bixbyite In2O3 (Ia-3), N on O's site next to Ti on In's site, charge +3, C1 symmetry, atom: the defect's N, with 1 O, 1 Ti and 1 In as neighbours
functional: r2SCAN
highest single-atom vibrational wavenumber with all other atoms frozen: 796 cm⁻¹
single-atom vibrational frequency along the axis of intermediate stiffness with all other atoms frozen: 536 cm⁻¹
Einstein wavenumber along the softest principal axis (all other atoms fixed): 211 cm⁻¹

alpha-calcium fluoride, nearest-neighbor F_i–H_i pair, charge 0, C3v symmetry, atom: the defect's F, with 1 H, 8 F and 3 Ca as neighbours
functional: r2SCAN
highest single-atom vibrational wavenumber with all other atoms frozen: 737 cm⁻¹
single-atom vibrational frequency along the axis of intermediate stiffness with all other atoms frozen: 307 cm⁻¹
Einstein wavenumber along the softest principal axis (all other atoms fixed): 305 cm⁻¹

cubic indium(III) phosphide (F-43m, no. 216), nearest-neighbor P_In–H_i pair, charge +1, C3v symmetry, atom: the defect's H, with 1 P as neighbours
functional: r2SCAN
remark: further local modes may be missing
highest single-atom vibrational wavenumber with all other atoms frozen: 2303 cm⁻¹
single-atom vibrational frequency along the axis of intermediate stiffness with all other atoms frozen: 739 cm⁻¹
Einstein wavenumber along the softest principal axis (all other atoms fixed): 738 cm⁻¹

cubic diamond (carbon), O_C, charge -1, Cs but nearly C2v symmetry, atom: the defect's O, with 2 C as neighbours
functional: RPBE at r²SCAN's lattice
highest single-atom vibrational wavenumber with all other atoms frozen: 801 cm⁻¹

4H-silicon carbide, nearest-neighbor Mg_Si–P_C pair, 4H polytype, charge -1, C3v symmetry, atom: the defect's Mg, with 4 C and 1 P as neighbours
functional: r2SCAN
highest single-atom vibrational wavenumber with all other atoms frozen: 446 cm⁻¹
single-atom vibrational frequency along the axis of intermediate stiffness with all other atoms frozen: 445 cm⁻¹
Einstein wavenumber along the softest principal axis (all other atoms fixed): 392 cm⁻¹

zinc-blende gallium(III) arsenide (F-43m, no. 216), nearest-neighbor B_Ga–H_i pair, charge +1, Cs symmetry, atom: the defect's B, with 4 As as neighbours
functional: r2SCAN
remark: the structure may be metastable in r2SCAN
highest single-atom vibrational wavenumber with all other atoms frozen: 511 cm⁻¹
single-atom vibrational frequency along the axis of intermediate stiffness with all other atoms frozen: 503 cm⁻¹
Einstein wavenumber along the softest principal axis (all other atoms fixed): 477 cm⁻¹

diamond cubic Si (Fd-3m), S on Si's site next to Te on Si's site, charge 0, C3v symmetry, atom: the defect's S, with 3 Si as neighbours
functional: r2SCAN
remark: a nearby empty level may soften the modes too much
highest single-atom vibrational wavenumber with all other atoms frozen: 271 cm⁻¹
single-atom vibrational frequency along the axis of intermediate stiffness with all other atoms frozen: 268 cm⁻¹
Einstein wavenumber along the softest principal axis (all other atoms fixed): 181 cm⁻¹
highest local vibrational mode (LVM) frequency with only this atom allowed to move (64-site supercell, single-k-point sampling): 269 cm⁻¹

θ-aluminum oxide (C2/m, no. 12), nearest-neighbor Mg_Al–H_i pair, charge 0, C1 symmetry, atom: the defect's H, with 1 O as neighbours
functional: r2SCAN
highest single-atom vibrational wavenumber with all other atoms frozen: 3201 cm⁻¹
single-atom vibrational frequency along the axis of intermediate stiffness with all other atoms frozen: 1204 cm⁻¹
Einstein wavenumber along the softest principal axis (all other atoms fixed): 696 cm⁻¹

cubic aluminum arsenide, nearest-neighbor O_As–V_Al pair, charge -2, C3v symmetry, atom: the defect's O, with 3 Al as neighbours
functional: r2SCAN
highest single-atom vibrational wavenumber with all other atoms frozen: 421 cm⁻¹
single-atom vibrational frequency along the axis of intermediate stiffness with all other atoms frozen: 420 cm⁻¹
Einstein wavenumber along the softest principal axis (all other atoms fixed): 317 cm⁻¹

cubic boron nitride, nearest-neighbor C_N–O_N pair, charge 0, Cs symmetry, atom: the defect's O, with 4 B as neighbours
functional: r2SCAN
highest single-atom vibrational wavenumber with all other atoms frozen: 646 cm⁻¹
single-atom vibrational frequency along the axis of intermediate stiffness with all other atoms frozen: 629 cm⁻¹
Einstein wavenumber along the softest principal axis (all other atoms fixed): 588 cm⁻¹

α-quartz GeO2 (P3121), Hf on Ge's site next to interstitial H, charge +1, C1 symmetry, atom: the defect's H, with 1 O as neighbours
functional: r2SCAN
highest single-atom vibrational wavenumber with all other atoms frozen: 2762 cm⁻¹
single-atom vibrational frequency along the axis of intermediate stiffness with all other atoms frozen: 1216 cm⁻¹
Einstein wavenumber along the softest principal axis (all other atoms fixed): 868 cm⁻¹

monoclinic ZrO2 (P21/c), Si on Zr's site next to a vacancy of O, charge -1, at a 3-fold site of O, C1 symmetry, atom: the defect's Si, with 2 O and 1 Zr as neighbours
functional: PBEsol at r²SCAN's lattice
highest single-atom vibrational wavenumber with all other atoms frozen: 458 cm⁻¹